Within DD-PBE0 + transition-state theory with r2SCAN prefactors, interstitial hydrogen in amorphous indium gallium zinc oxide (In:Ga:Zn = 10:1:1) (mean over samples) (remark: a learned potential made the glass; the activation energy is too high, to judge by measurements) is found to have a log10 of the defect's diffusivity in cm²/s (at 100 °C, Fermi level at the conduction band minimum, with trapping at charge -1) of -19.4, a log10 of the defect's diffusivity in cm²/s (at 200 °C, Fermi level at the conduction band minimum, with trapping at charge -1) of -15.6 and a log10 of the defect's diffusivity in cm²/s (at 300 °C, Fermi level at the conduction band minimum, with trapping at charge -1) of -13.1. A Ga atom (bonded to 4 O; to 5 O without the defect; 2.08 Å from the defect) at an O vacancy with one H 5.5 Å away (charge +1; as H on metal; the missing O was bonded to 1 In and 2 Ga; the metals nearest to the vacant site are Ga at 1.8 Å, Ga at 2.1 Å, In at 2.3 Å, Ga at 2.8 Å and Ga at 3.3 Å) in amorphous In-Ga-Zn oxide (In:Ga:Zn = 2:3:1) was studied in LAK on r2SCAN geometries (remark: such values missed their lab check; a learned potential made the glass), where its quadrupole coupling C_Q of ⁷¹Ga equals -18.3 MHz. Within r²SCAN, heavily doped InP (F-43m) with 1.56% substitution of In by Ca ([Ca] = 3.1×10²⁰ cm⁻³) (ordered neutral dopants, r2SCAN+rVV10 lattice parameters of the pristine host, spin-orbit coupling neglected) (remark: not checked against measurements) is found to have a shift of the valence band edge on doping (aligned at the host's cores) of 0.020 eV, a spectral weight kept by the valence band edge of 96 %, a share of the valence band edge on Ca of 1.2 %, a shift of the conduction band edge on doping (aligned at the host's cores) of 0.042 eV, a spectral weight kept by the conduction band edge of 97 % and a share of the conduction band edge on Ca of 0.0 %. Within r2SCAN with half a core hole, an O atom (neighbours Ga at 1.86 Å (which has 5 O), In at 2.10 Å (5 O), In at 2.10 Å (5 O); 2.57 Å from the defect) at an O vacancy (charge 0; the missing O was bonded to 3 In and 1 Zn; nearest metals In at 1.4 Å, In at 2.0 Å, In at 2.7 Å, Zn at 2.7 Å and Ga at 3.1 Å) in amorphous phase of InGaZnO4 (3 K/ps quench) (broadening of 1 eV, energy axis shifted so the ZnO peak matches experiment) (remark: not checked against measurements; a learned potential made the glass; it may ionize in a larger cell) is found to have a peak cross-section of the O K-edge absorption (1st of 4 peaks) of 0.67 Mb, a peak cross-section of the O K-edge absorption (2nd of 4 peaks) of 0.93 Mb, a peak cross-section of the O K-edge absorption (3rd of 4 peaks) of 0.87 Mb and a peak cross-section of the O K-edge absorption (4th of 4 peaks) of 0.42 Mb. Within r2SCAN+rVV10//rev-vdW-DF2, Al(MeC(NMe)2)I2 adsorbed on Al-terminated Ni2Al3(10-11) (Me-amd: N,N'-dimethylacetamidinate) (remark: the same calculation in rev-vdW-DF2 missed its lab check; an adsorbate has partly split; some starts fell apart, so it may be short-lived) is found to have an adsorption energy (negative if bound) of -2.83 eV and a formation energy (against Al(s), CH4(g), NH3(g), HI(g) and H2(g)) of -1.21 eV. Within r²SCAN, N on P's site next to Si on Ga's site in zinc-blende GaP (F-43m) (charge -1, Cs symmetry, local vibrational mode: the 8th highest of 8, in a phonon gap) (remark: its lab check passed, but had no case like this) is found to have an isotope shift of the harmonic wavenumber (³⁰Si in place of ²⁸Si at the defect's Si) of -1.4 cm-1. Within r²SCAN, NbSi2 (P6222) (C40 structure, in tension along [2-1-10], other stresses relaxed) is found to have a transverse strain (along [0001], at 15% tensile strain) of -2.3 %, a transverse strain (along [0001], at 17.5% tensile strain) of -2.8 %, a transverse strain (along [0001], at 20% tensile strain) of -3.5 % and a transverse strain (along [0001], at 22.5% tensile strain) of -4.3 %. Lithium diffusion by exchange with a vacancy in Ti2CN (#141) (atomically ordered alloy, impurity substituting for titanium and paired with a vacant titanium site) was studied in PBEsol on r2SCAN geometries (remark: the same calculation in r2SCAN missed its lab check; diffusion in real samples may be far faster), where its activation energy of diffusion with equilibrium vacancies (against bulk Ti) equals 10.04 eV. Within r²SCAN, polar orthorhombic (Pca21) Hf0.5Zr0.5O2 with Eu on 12.5% of the cation sites and compensating vacancies on 3.12% of the O sites (cell and ions relaxed to zero stress, single Hf14Zr14Eu4O62 SQS cell, single-domain state, 1 along the long axis, 3 along P measured from the fluorite phase) (remark: not checked against measurements) is found to have a piezoelectric constant d33 of -0.9 pm/V, a piezoelectric constant d31 of 0.7 pm/V, a piezoelectric constant d32 of -3.0 pm/V, a piezoelectric constant d15 of 2.7 pm/V, a piezoelectric constant d24 of 9.5 pm/V and a piezoelectric constant d33,f of a clamped film (along c) of -1.73 pm/V. A neutral Se atom on P's site in H-covered GaP(001), 2×2 reconstructed (one H adsorbed on each dimer, 1.18 nm² slab cell) was studied in RPBE//r2SCAN+rVV10 (remark: r2SCAN+rVV10 missed its lab check; includes a rearrangement of the surface), where its segregation energy from the ninth atomic layer to the top atomic layer (a covered site) (negative if favourable) equals -0.53 eV and its segregation energy from the ninth atomic layer to the top atomic layer (a threefold site next to one anion) (negative if favourable) equals -1.11 eV. Within GGA-PBEsol, diffusive transport of fluorine along the Σ3[1-10](112) symmetric tilt GB in molybdenum (bcc) (remark: the same calculation in r2SCAN missed its lab check) is found to have an activation energy including any defect formation (along [1-10]) of 0.84 eV, an activation energy including any defect formation (along [11-1]) of 0.95 eV, an activation energy in the easiest direction minus the bulk's of 0.19 eV and an activation energy in the easiest direction minus the bulk's, plus the segregation energy of -0.63 eV. an O vacancy with added H near the interface of amorphous HfO2 on amorphous Al2O3 (1.9 Å into the amorphous Al2O3 from interface 1) was studied in HSE (remark: one site in one model; the passivant doesn't stay bonded at the defect; this method missed its lab check), where its isotropic Al-27 hyperfine coupling of the atom with the most spin (charge state +2) equals 808.7 MHz.